Simulation summary

hydrogenated amorphous silicon, with 10% H (modelled as H12Si108), reaction Si-H + NH3 → Si-NH2 + H2 of one molecule with one Si-H bond, at one 1.51 Å bond picked for a low product, with the attacked Si bonded to 1 H and 3 Si, and the leaving H to 1 Si
functional: transition-state theory on r²SCAN+rVV10
remark: not checked against measurements; a learned potential made the glass; some cells of the glass have a lower form; the highest of 2 saddles; no tunnelling or back reaction
log10 of the rate per bond in s⁻¹ (in equilibrium with the gas at 1 bar, 400 °C): -0.3
log10 of the rate per bond in s⁻¹ (in equilibrium with the gas at 1 bar, 900 °C): 2.1